DFT results

Al3Hf (space group I4/mmm), interstitial Hf, Al3Ti-type structure; DFT-r2SCAN (remark: not checked against measurements; its lowest form is Hf on Al's site plus Al interstitial; a lower path may exist); migration volume (in the basal plane) 4.3 Å³; Vineyard attempt frequency (in the basal plane) 1.6 THz; magnitude of the saddle's imaginary frequency (in the basal plane) 1.5 THz